{"formula": "monoclinic zirconium dioxide", "sg": "P2₁/c", "case": "Cl_O-La_Zr associate, charge -1, spin 1/2, on the O site with 3 Zr at a mean 2.09 Å, about C1 symmetry, nucleus: Zr with 7 O at 2.06 to 2.30 Å, 3.09 Å from the atom with the most spin", "xc": "PBEsol on HSE06 geometries", "remark": "not checked against measurements", "quadrupolar coupling constant of ⁹¹Zr [MHz]": 12.2}
{"formula": "HfZrO₄ (HZO)", "sg": "Pc", "case": "La_Hf-W_Hf associate, polar orthorhombic phase, Hf and Zr in alternate (001) planes, charge -1, spin 1, about C1 symmetry, nucleus: Zr with 7 O at 2.01 to 2.34 Å, 3.44 Å from the atom with the most spin", "xc": "r²SCAN on HSE06 geometries", "remark": "not checked against measurements", "quadrupolar coupling constant of ⁹¹Zr [MHz]": 18.8}